gaseous Ga(NCO) (name: (isocyanato)gallium) was studied in ωB97M-V//ωB97X-D3(BJ), where its change in the cation's energy on relaxing from the neutral's geometry equals -0.61 eV and its change in the anion's energy on relaxing from the neutral's geometry equals -0.12 eV.

the loss of one H atom from adsorbed CH3C(CH)C(CH2)CH3 to the Ru(0001) surface, leaving CH3C(C)C(CH2)CH3* and H* was studied in optB88-vdW//rev-vdW-DF2 (remark: the same calculation in rev-vdW-DF2 missed its lab check), where its activation barrier from the adsorbed reactant equals 0.27 eV.

an O vacancy near the interface of GeO2 on Ge(001) (0.8 Å into the Ge from interface 2, at a site bonded to 2 Ge) was studied in HSE06 (remark: one site in one model), where its net spin moment (charge state -1) equals 1 μB, its shortest distance across the vacancy, Ge-Ge (charge state -1) equals 2.68 Å and its largest Hirshfeld spin of one atom, on Ge (charge state -1) equals 0.13 μB.

scission of surface-bound HCOOH into surface-bound HCO and OH on Mo(110) predosed with O to 10.7 atoms/nm² (1.12 nm² cell) was studied in harmonic transition-state theory on r²SCAN+rVV10//rev-vdW-DF2 (remark: the same calculation in rev-vdW-DF2 missed its lab check on clean surfaces' barriers; the layer has a lower arrangement that the search missed; the barrier may be far too high, as the path may not begin at the reactant's lowest pose; counts from the reactant's rearranged layer; the top may be too high, as its layer is in a higher form than the reactant's; any barrier to entering the layer is left out), where its log10 of the reaction probability per collision from the gas (300 °C, if the layer doesn't block it) equals -0.7.

An In atom (bonded to 5 O; 3.63 Å from the defect) at interstitial H (charge -1; as a hydroxyl; nearest metals In at 2.7 Å, In at 2.7 Å, In at 2.9 Å, In at 3.0 Å and Ga at 3.0 Å) in amorphous phase of In-Ga-Zn-O with 3:1:1 cation stoichiometry was studied in r²SCAN (remark: not checked against measurements; a learned potential made the glass; metals trap two of the electrons, and in HSE06 such forms are almost never as stable as charge +1; without the cell's charged background, about 0.2 eV higher per unit of positive charge; with the core hole its sign may differ), where its initial-state In 1s binding-energy shift (relative to its element's mean in the defect-free film) equals 0.20 eV and its initial-state In 1s binding-energy shift (relative to the same atom without the defect) equals 0.02 eV.

Within r²SCAN on r²SCAN+rVV10 geometries, an O atom (in C4H10O3P; bonded to P; accepting an H bond from O) of reacted BuPO3H2 (split into C4H10O3P (on Si) and H (on O)) on dehydrated a-SiO2 surface carrying free OH groups (1.4 per nm²) alongside strained, exposed Si atoms (coverage 0.69 per nm²) (remark: one small patch, and a learned potential made the glass; the surface is metastable, as it has a lower form; other products may be lower) is found to have a Bader charge of O (ground state) of -1.49 e, a Bader charge of O (with the core hole, counting its charge) of -0.82 e and an adsorbate's gain of Bader electrons with the core hole (which overstates the charge transfer) of 0.08.

The reaction As-Se + H2O → As-OH + H-Se of one molecule with one As-Se bond in amorphous As2Se3 (at one 2.4 Å bond picked for a low transition state and for a low product, with the attacked As bonded to 3 Se, and the leaving Se to 2 As at an angle of 86° to the bond) was studied in rev-vdW-DF2 on r²SCAN+rVV10 geometries (remark: the same calculation in r2SCAN+rVV10 missed its lab check on reaction energies; a learned potential made the glass; the molecule falls apart with next to no barrier), where its reaction energy (from the free gas and the empty glass, negative if favourable) equals 0.49 eV.

Si migration by the vacancy mechanism in α-Ti (P63/mmc) (path: the lowest for long-range travel within one plane, on Ti's site, paired with a vacancy of Ti) was studied in GGA-PBEsol (remark: a rival form or path lies close; this method missed its lab check), where its migration barrier at a hydrostatic volume change of -1.5% equals 1.166 eV, its migration barrier at a hydrostatic volume change of +1.5% equals 1.097 eV, its migration barrier at -2% biaxial strain in the (001) plane equals 1.290 eV, its migration barrier at +2% biaxial strain in the (001) plane equals 0.966 eV, its migration barrier at -1% strain under uniaxial stress along [100] in the most favourable orientation equals 1.100 eV and its migration barrier at +1% strain under uniaxial stress along [100] in the most favourable orientation equals 1.105 eV.

IrH(CO)(ads) → IrH(ads) + CO(ads) on Ir(111) was studied in harmonic transition-state theory on r²SCAN+rVV10//rev-vdW-DF2 (remark: the same calculation in rev-vdW-DF2 missed its lab check on barriers), where its log10 of the forward rate constant in s⁻¹ (200 °C) equals 8.4, its log10 of the forward rate constant in s⁻¹ (300 °C) equals 9.1, its log10 of the forward rate constant in s⁻¹ (400 °C) equals 9.6 and its log10 of the backward rate constant in s⁻¹ (300 °C, per site at unit coverages) equals 10.4.

An O vacancy (charge +1; the missing O was bonded to 1 Ga and 3 Zn; nearest metals Ga at 2.0 Å, Zn at 2.2 Å, Zn at 2.3 Å, Zn at 2.7 Å and Zn at 3.3 Å) in amorphous Ga-Zn mixed oxide with a molar Ga-to-Zn ratio of 1:2 was studied in HSE06 on r²SCAN geometries (remark: not checked against measurements; a learned potential made the glass; this form is never the stable one in HSE06), where its standard deviation of the whole ESR pattern from In, Ga and H hyperfine splittings equals 93.0 mT, its standard deviation of the whole ESR pattern from In, Ga and H hyperfine splittings (without the nucleus that adds most) equals 2.1 mT and its participation ratio of the spin (as a share of a cell of about 160 atoms) equals 0.031.

Within LAK on r²SCAN geometries, a Zn atom (bonded to 4 O; 2.48 Å from the defect) at interstitial H (charge -1; as a hydroxyl; nearest metals In at 2.4 Å, Zn at 2.5 Å, In at 2.5 Å, In at 2.8 Å and In at 2.9 Å) in amorphous phase of In-Ga-Zn-O with 4:1:1 cation stoichiometry (remark: such values missed their lab check; a learned potential made the glass; metals trap two of the electrons, and in HSE06 such forms are almost never as stable as charge +1; includes a lasting rearrangement of the glass) is found to have a quadrupole coupling C_Q of ⁶⁷Zn of 32.6 MHz.

Within RPBE on rescaled r²SCAN geometries, a free-standing 1.21 nm thick (110) film of NiAl (Pm-3m) (6 atomic layers, with 8.6 O atoms/nm² adsorbed in an ordered layer on the top face, 300 K, current along [1-10]) (remark: not checked against measurements) is found to have a ballistic conductance per width (Fermi level shifted by -0.2 eV) of 8.07 G₀/nm, a ballistic conductance per width (Fermi level shifted by -0.1 eV) of 7.90 G₀/nm, a ballistic conductance per width (Fermi level shifted by +0.1 eV) of 8.26 G₀/nm and a ballistic conductance per width (Fermi level shifted by +0.2 eV) of 8.90 G₀/nm.

SiF2 adsorbed on monolayer MoS2 (freestanding) (coverage 0.72 per nm², intact) was studied in rev-vdW-DF2//r²SCAN+rVV10 (remark: not checked against measurements), where its adsorption energy (negative if bound) equals -0.30 eV.

Within ωB97M-V//r²SCAN+rVV10, the ligand transfer F* + TiCl4 → Cl* + TiFCl3, which hands Cl to a top Al atom (originally bonded to 2 O and 2 F) on (0001) surface of fluorinated α-Al2O3, 10.2 F atoms/nm² (1.37 nm² cell) (remark: not checked against measurements; the starting site has a lower form) is found to have an adsorption energy before reaction (negative if bound) of -0.85 eV, a reaction energy (from the separated reactants to the separated products) of -0.07 eV, a reaction energy (from the separated reactants to the adsorbed products, before desorption) of -1.03 eV and a desorption energy of the gaseous product of 0.96 eV.

the elementary step CHOH* + * → HCO* + H* on TaSi2(10-12) with Si termination was studied in optB88-vdW//rev-vdW-DF2 (remark: not checked against measurements; the surface itself rearranges), where its reaction energy (each species adsorbed separately) equals -0.60 eV.

Within PBE0-D3(BJ)//ωB97X-D3(BJ), the electron-induced heterolytic dissociation LaCl3(OH2) → LaCl3⁻ + H2O⁺ in the gas phase (remark: not checked against measurements) is found to have a thermochemical threshold energy at 0 K of 11.91 eV.